TASK on r2SCAN geometries run on manganese-doped P6₃mc ZnO with 1.39% substitution on the zinc sublattice (5.9×10²⁰ dopant atoms/cm³), periodically repeated neutral dopants, lattice constants fixed at the undoped r2SCAN values, no SOC (remark: not checked against measurements) finished: total magnetic moment per dopant = 5 Bohr magnetons, μ(Mn) = 4.55 Bohr magnetons, spin moment on the atoms adjacent to Mn = 0.10 Bohr magnetons
hybrid DFT (HSE06) run on α-quartz silica (P3_221, no. 154), Cu at an interstitial site neighboring Hf on the Si site, most stable geometry for each charge state (remark: not checked against measurements) finished: change in charged-state formation energy at EF = VBM, q = +1, hydrostatic ΔV/V = -1.5% = 88 meV, change in charged-state formation energy at EF = VBM, q = +1, hydrostatic ΔV/V = +1.5% = -78 meV, strain-induced shift in formation energy under -2% in-plane biaxial strain on (001), q = +1, EF = E_VBM = 250 meV, strain-induced shift in formation energy under +2% in-plane biaxial strain on (001), q = +1, EF = E_VBM = -188 meV, change in defect formation energy at -1% strain under uniaxial stress along [100] for charge state +1, most favorable orientation, Fermi level at the VBM = -1 meV, change in defect formation energy at +1% strain under uniaxial stress along [100] for charge state +1, most favorable orientation, Fermi level at the VBM = -73 meV
r2SCAN+rVV10 run on ZnO(0001) (wurtzite, hydroxylated, 5.6 bridging OH/nm²), C atom (in C5H15N2Sn; bonded to 3 H and N; one of 4 alike) of the adsorbed product of the step O-H* + SnMe(NMe2)3 → O-SnMe(NMe2)2* + HNMe2, surface coverage 0.92 nm⁻² (remark: the slab has an unscreened polarization field; the product may have lower forms) finished: minimum C–H bond length = 1.09 Å, longest C–H bond length = 1.11 Å, length of the C–N bond = 1.45 Å, z coordinate relative to the highest non-hydrogen atom of the slab without adsorbate = 3.9 Å
r2SCAN+rVV10 run on acetylacetone (enol) adsorbed on fluorinated anatase TiO2(001), with 4.7 terminal F per nm², coverage 0.78 per nm², intact (remark: the real surface's reconstruction is left out) finished: shortest bond from adsorbate O to surface Ti = 2.00 Å, largest-magnitude change in O-H bond length on adsorption (signed) = -0.048 Å, largest-magnitude change in C-O bond length on adsorption (signed) = 0.037 Å, largest C-C bond length change upon adsorption = -0.027 Å
DD-PBE0 on HSE06 geometries run on c-silicon, Se substitutional neighboring an Al substitutional, charge 0, spin 1/2, about C3v symmetry, nucleus: Se with 3 Si at 2.50 to 2.51 Å and 1 Al at 2.55 Å, part of the defect, 2.5 Å from the atom with the most spin (remark: probably depends on the cell's size; the isotropic part lacks core polarization) finished: selenium-77 isotropic hfcc = 1241 MHz, axial part b of the ⁷⁷Se hyperfine interaction (A∥ = a_iso + 2b) = 13.1 MHz
r2SCAN+rVV10 run on rutile-phase TiO2 containing 1 Y and 1 Sb in place of Ti atoms per 16 formula units, minimum-energy configuration among those examined, no residual stress, sp. gr. Cm, rutile parent-cell axes (a ≤ b) (remark: not checked against measurements; the rutile cell can't hold a distortion that may lower it) finished: lattice parameter a = 4.620 Å, unit cell parameter b = 4.620 Å, lattice parameter c = 3.001 Å, formula-unit volume = 32.03 Å³, max. cell-angle deviation from 90° = 0.5 degrees
binary-encounter-Bethe (BEB) theory on G0W0 levels//ωB97X-D3(BJ) run on gaseous InMe(SiMe3), name: methyl(trimethylsilyl)indium (remark: not checked against measurements) finished: total EI cross section (50 eV) = 21.4 Å², total EI cross section (70 eV) = 22.0 Å², total EI cross section (100 eV) = 21.0 Å², total EI cross section (200 eV) = 16.3 Å², total EI cross section (500 eV) = 9.52 Å², total EI cross section (1000 eV) = 5.77 Å²
r2SCAN+rVV10//rev-vdW-DF2 run on H2/Al-terminated Al3Ta(110) with an I precoverage of 6.5 nm⁻², supercell area of 1.4 nm² (remark: the same calculation in rev-vdW-DF2 missed its lab check on clean surfaces; the layer has a lower arrangement that the search missed) finished: adsorption energy E_ads (negative = bound) = -0.05 eV, coverage-induced change in adsorption energy from the clean surface (positive if weaker) = 0.01 eV
hybrid DFT (HSE06) run on Ge4SeS3 (P-1, no. 2), Cr at an interstitial site, chemically ordered alloy finished: minimum Cr–S interatomic distance in charge state +3 = 2.36 Å, minimum Cr–S interatomic distance in charge state +2 = 2.37 Å, minimum Cr–S interatomic distance in charge state +1 = 2.40 Å, minimum Cr–S interatomic distance in charge state 0 = 2.28 Å
ωB97X-D3(BJ) (ωB97X-V for some structures) run on an intermediate of the gas-phase oxidative addition Mo(CO)5 + HBr → MoHBr(CO)5, singlet, with both the old and the new bonds finished: S − S(separated reactants) at 298 K and 1 bar = -116.1 J/(mol K)
ωB97M-V//r2SCAN+rVV10 run on bulk CaF2 (Fm-3m), etch reaction CaF2(s) + 2 PMe3(g) → CaF2(PMe3)2(g) (remark: only r2SCAN+rVV10 has a lab check's verdict) finished: ΔE_overall per atom removed = 3.01 eV
DFT (r2SCAN) run on an extra Sr atom in amorphous Ta2O5, Fermi level at mid-gap (remark: not checked against measurements; a learned potential made the glass) finished: most stable charge state = 2 e
DFT (r2SCAN) run on Ta (Im-3m), Ga on Ta's site (remark: the same calculation in PBEsol missed its lab check) finished: elastic dipole P, with Pij = P δij (positive for expansion of the host) = -3.4 eV
r2SCAN on HSE06 geometries run on h-boron nitride, Si on the B site neighboring O on the N site, at the measured lattice, charge -1, spin 1/2, about C1 symmetry, nucleus: B with 3 N at 1.43 to 1.47 Å, 2.87 Å from the atom with the most spin (remark: this charge is never the stable one; in a test radical the isotropic part was over 25% off the all-electron value) finished: isotropic hyperfine parameter a for ¹¹B = 7.87 MHz, A_dip(¹¹B) (A∥ = A_iso + 2A_dip) = 0.78 MHz
r2SCAN+rVV10 run on hydroxylated m-HfO2(-111) with 2.3 terminal and 2.3 bridging OH groups per nm², band of the wag of CH2 bonded to Al and C (mixed with the rock of CH3 bonded to C; 2 modes per cell) at the reacting site after the step O-H* + AlEt3 → O-AlEt2* + C2H6, 1.3 nm² surface cell (remark: the product may have lower forms) finished: proportion of the band due to the named motion = 48 %
DFT (PBEsol) run on S substituting for Ni at the coincidence interface of Si-terminated NiSi2(111) with Si-terminated 3C-SiC(111), one solute atom per 1.13 nm², matched at 9:13 surface cells, rotated by 13.9°, SiC strained by 2.9% and 2.9% (remark: the same calculation in r2SCAN missed its lab check; an idealized interface, with no sites tried inside the SiC; the conductor would break within itself first; includes a transfer of charge that parted faces wouldn't have) finished: Rice-Wang change in work of separation per solute atom, solute on the SiC fracture surface (negative if embrittling) = -2.36 eV